Computed values

PBEsol gives a (001) film of Hg2 Mg1 (about 14 Å thick (on the ordered crystal's own axes), with Cd for the outermost Hg) a work function of 4.03 eV.

PBEsol gives the (112̄0) surface plane of C1 Ge5 Si2 (space group P3m1) (5.6 Å film) a work function of 4.76 eV.

PBE gives the (1 1 0) surface plane of δ′-Ti₂N (space group I4₁/amd) (7.3 Å film) a work function of 3.32 eV.

LDA gives the (100) surface of LaRhO3 (space group Pnma) (5.7 Å film) a work function of 4.17 eV.